DFT results

| Compound | Symmetry | System | Functional | Remark | Result |
|---|---|---|---|---|---|
| cobalt monoaluminide | Pm-3m | Co randomly substituted for Al, 11.8 defects per 100 total sites or 24% of Al sites, initial moments parallel, no phonons, isotropic average, spin-up and spin-down conductivities summed | LDA + Kubo-Greenwood on PBEsol geometries | not checked against measurements; spin mixing could raise it severalfold; functionals differ widely on it | residual resistivity 104 μΩ cm; residual resistivity per defect concentration 8.8 μΩ cm per % of sites |
| wolfram | Im-3m | H atoms randomly occupying interstitial sites, N<sub>defects</sub>/N<sub>sites</sub> = 3.0/100 | r²SCAN on PBEsol geometries | - | rough share of the projected density of states at the Fermi level (on W) 100 %; rough share of the projected density of states at the Fermi level (on H) 0.0 % |
| monoclinic (P21/c) Hf0.5Zr0.5O2 with La on 6.25% of the cation sites and P on 6.25% of the cation sites | - | stress-free, one quasi-random Hf14Zr14La2P2O64 cell | r²SCAN+rVV10 | - | mean static permittivity (at fixed strain) 19.5; lowest principal static permittivity (at fixed strain) 16.4; middle principal static permittivity (at fixed strain) 18.6; highest principal static permittivity (at fixed strain) 23.7 |
| gas-phase reaction AlF3(OH2) → AlF3 + H2O | - | - | a collision-limit estimate on ωB97M(2)//PBE0-D3(BJ) | not checked against measurements | log10 of an upper bound on the high-pressure rate constant in s⁻¹ (200 °C) 3.2; log10 of an upper bound on the high-pressure rate constant in s⁻¹ (300 °C) 5.4; log10 of an upper bound on the high-pressure rate constant in s⁻¹ (400 °C) 7.0 |
| gaseous Rh(iPr-amd)(CO)⁻ | - | doublet, anion of: carbonyl(N,N'-diisopropylacetamidinato)rhodium | ωB97X-D3(BJ) | - | Hirshfeld charge on the Rh atom -0.03 e; Hirshfeld charge on the N,N'-diisopropylacetamidinato ligand -0.56 e; Hirshfeld charge on the carbonyl ligand -0.41 e; Hirshfeld spin population on the Rh atom 0.84; Hirshfeld spin population on the N,N'-diisopropylacetamidinato ligand 0.10; Hirshfeld spin population on the carbonyl ligand 0.06 |
| the gas-phase ion-pair formation e⁻ + BH(NH2)2 → BH(NH2)⁺ + NH2⁻ + e⁻ | - | - | B2GP-PLYP-D3(BJ)//ωB97X-D3(BJ) | not checked against measurements | thermochemical threshold energy at 0 K 11.69 eV |
| H2 adsorbed on Al-terminated θ-CuAl2(001) | - | - | rev-vdW-DF2 | this method missed its lab check | adsorption energy (negative if bound) -0.05 eV |
| isolated neutral B–Cr diatomic system | - | lowest of the calculated electronic states | scalar-relativistic r²SCAN | - | energy of the next electron configuration found above the lowest (0.1 Å apart) 0.23 eV; energy of the next electron configuration found above the lowest (0.125 Å apart) 0.50 eV; energy of the next electron configuration found above the lowest (0.15 Å apart) 0.95 eV; energy of the next electron configuration found above the lowest (0.5 Å apart) 0.76 eV; energy of the next electron configuration found above the lowest (0.6 Å apart) 0.13 eV; energy of the next electron configuration found above the lowest (0.7 Å apart) 0.58 eV |
| Si<sub>0.5</sub>Ge<sub>0.5</sub>(100)-2×1 with one Cl saturating the dangling bond of each dimer atom | - | etch step (*Ge)2(*GeCl)SiCl + HCl(g) → (*Ge)(*GeCl)SiCl2 + *GeH (HCl breaking the Si-Ge back bond), site: Si, initial bonds: Cl 2.04 Å, Ge 2.38 Å, Ge 2.39 Å, Ge 2.46 Å, bond broken: 2.38 Å, cell area: 1.22 nm² | r²SCAN+rVV10 | one random arrangement of the alloy | zero-point correction to the activation barrier (from the adsorbed state) -0.05 eV; zero-point correction to the transition-state energy (relative to the separated reactants) -0.03 eV; zero-point correction to the adsorption energy before reaction 0.02 eV; zero-point correction to the reaction energy (from the separated reactants to the product) 0.05 eV |
| hydrogenated amorphous silicon carbide (SiC:H) with 42% H (modelled as Si40C44H60) | - | reaction Si-Si + H2O → Si-OH + H-Si of one molecule with one Si-Si bond, at one 2.39 Å bond picked for a low transition state, with the attacked Si bonded to 2 C and 2 Si, and the leaving Si to 1 H, 2 C and 1 Si at angles of 98°, 116° and 116° to the bond, in the product | r²SCAN+rVV10 | the glass is a bond-switching model | distance from the attacked Si to the leaving Si 3.63 Å; distance from the attacked Si to the molecule's O 1.66 Å; distance from the molecule's O to the transferred H 2.37 Å; distance from the leaving Si to the transferred H 1.48 Å |
| the gas-phase reaction SnI4 + HF → SnFI3 + HI | - | - | r²SCAN-D4//PBE0-D3(BJ) | not checked against measurements; the barrier from the reactants' complex may be much higher | activation enthalpy at 298 K (one step, from separated reactants) 68.6 kJ/mol |
| bare amorphous Al<sub>2</sub>O<sub>3</sub> substrate | - | HfCl4 adsorbed, simulation cell cross-section 1.11 nm² | ωB97M-V//r²SCAN+rVV10 | not checked against measurements; one patch of a glass that a learned potential made | molecular adsorption energy (negative if bound) -3.14 eV |
| gas-phase reaction HfCl4 + cyclo[OSiH2OSiH2OSiH2] → Hf(OSiH2OSiH2OSiH2Cl)Cl3 | - | second reactant: a molecular model of a siloxane ring of three Si; surface modeled: silica | transition-state theory with Eckart tunneling on PBE0-D3(BJ)//ωB97X-D3(BJ) | not checked against measurements | log10 of the rate constant in cm³ molecule⁻¹ s⁻¹ (100 °C, high-pressure limit) -20.4; log10 of the rate constant in cm³ molecule⁻¹ s⁻¹ (200 °C, high-pressure limit) -19.1; log10 of the rate constant in cm³ molecule⁻¹ s⁻¹ (300 °C, high-pressure limit) -18.2; log10 of the rate constant in cm³ molecule⁻¹ s⁻¹ (400 °C, high-pressure limit) -17.6 |
| extrinsic stacking fault on (1 1 1) with displacement vector 1/6[1 1 -2] on each of two planes in fcc Rh | - | - | r2SCAN | - | radius of the largest interstitial hole, to the nearest nucleus 1.90 Å |
| wurtzite Al<sub>0.67</sub>Sc<sub>0.33</sub>N doped with 12.5% Lu on the cation sites | - | 0 GPa, Al<sub>26</sub>Sc<sub>16</sub>Lu<sub>6</sub>N<sub>48</sub> quasirandom supercell, single configuration | r²SCAN+rVV10 | - | static permittivity perpendicular to c (at fixed strain) 9.98; static permittivity along c (at fixed strain) 14.87 |
| isolated slab with 5 metal-atom layers built from bulk ferroelectric Pca21 Hf<sub>0.5</sub>Zr<sub>0.5</sub>O<sub>2</sub> in the (111) orientation | - | c-axis polarization, alternating hafnium and zirconium planes, HCl uptake of 1 per 45 Å² per side | r²SCAN+rVV10 | not checked against measurements | mean bond length of O bound to 4 cations (at the polarization's positive face) 2.17 Å; mean Bader charge of O bound to 4 cations (at the polarization's positive face) -1.34 e; mean bond length of OH bound to 2 cations (at the polarization's positive face) 2.18 Å; mean Bader charge of OH bound to 2 cations (at the polarization's positive face) -0.72 e |
| InGaZnO<sub>4</sub> (amorphous) | - | O atom (neighbours Ga at 1.98 Å (which has 4 O), In at 2.13 Å (5 O), Zn at 2.16 Å (5 O), In at 2.20 Å (5 O); 2.27 Å from the defect) at an O vacancy (charge +2; the missing O was bonded to 1 In, 2 Ga and 1 Zn; nearest metals Ga at 2.3 Å, In at 2.4 Å, Ga at 2.5 Å, Ga at 2.8 Å and Zn at 2.9 Å), 1 eV broadening applied, energy calibrant: measured ZnO peak | r²SCAN with half a core hole | not checked against measurements; a learned potential made the glass | peak cross-section of the O K-edge absorption (1st of 4 peaks) 1.22 Mb; peak cross-section of the O K-edge absorption (2nd of 4 peaks) 0.70 Mb; peak cross-section of the O K-edge absorption (3rd of 4 peaks) 0.61 Mb; peak cross-section of the O K-edge absorption (4th of 4 peaks) 0.62 Mb |
| gaseous TiF(NMe2) | - | name: (dimethylamido)fluorotitanium | binary-encounter-Bethe (BEB) theory on Hartree-Fock orbitals with an ωB97M-V threshold | not checked against measurements; Hartree-Fock's electronic state may differ from DFT's | peak total electron-impact ionization cross section 12.1 Å²; electron energy at the peak of the ionization cross section 83 eV |
| dissociation of Ge(NCO)<sub>4</sub>⁺ into Ge(NCO)<sub>3</sub>⁺ and NCO in the gas phase | - | - | ωB97M-V//ωB97X-D3(BJ) | not checked against measurements | dissociation energy at 0 K 1.23 eV |
| amorphous InGaZnO_x (In/Ga/Zn molar ratio 2/1/2) | - | Zn atom (bonded to 4 O; 3.52 Å from the defect) at interstitial H (charge -1; as H on metal; nearest metals Ga at 1.7 Å, In at 1.9 Å, In at 3.0 Å, Ga at 3.0 Å and In at 3.2 Å) | r2SCAN | not checked against measurements; a learned potential made the glass; usually not the lowest form at this charge; without the cell's charged background, about 0.2 eV higher per unit of positive charge; with the core hole its sign may differ | initial-state Zn 1s binding-energy shift (relative to its element's mean in the defect-free film) 0.21 eV; initial-state Zn 1s binding-energy shift (relative to the same atom without the defect) 0.10 eV |
| isolated neutral Sn–Tl diatomic system | - | lowest-lying state found, central collision (b = 0), energy in the centre-of-mass frame | scalar-relativistic ωB97M-V | not checked against measurements; lacks spin-orbit coupling, which matters here | distance of closest approach (at 1 eV) 2.184 Å; distance of closest approach (at 3 eV) 2.045 Å; distance of closest approach (at 10 eV) 1.814 Å; distance of closest approach (at 30 eV) 1.566 Å; distance of closest approach (at 100 eV) 1.286 Å |
| Cl-decorated MoS<sub>2</sub> single layer, 2.9 Cl adatoms per nm² | - | 1.40 nm^2 surface supercell | r²SCAN+rVV10 | a rebuilt layer, which a real surface needn't reach; from a provisional projection; this coverage is unstable against its neighbours, or a lower structure was missed | mean Cl-Mo ICOHP (added Cl bonded to 1 Mo) -4.57 eV; mean Cl-Mo bond order ICOBI (added Cl bonded to 1 Mo) 0.89 |
| NiZnSb | F-43m | - | TASK | not checked against measurements | Fermi surface area summed over both spins 30.9 Å⁻²; mean Fermi velocity 9.59 ×10⁵ m/s; density of states at the Fermi level 0.346 states/(eV atom) |
| β-ZrF<sub>4</sub>(-111) slab | - | reaction Zr* + 4 F* + Hacac(g) → Zr vacancy + ZrF3(acac)(g) + HF(g) at a top Zr atom (originally bonded to 6 F), 1.80 nm^2 surface supercell | rev-vdW-DF2//r²SCAN+rVV10 | r2SCAN+rVV10 missed its lab check on which materials etch | overall reaction energy per atom removed 1.90 eV |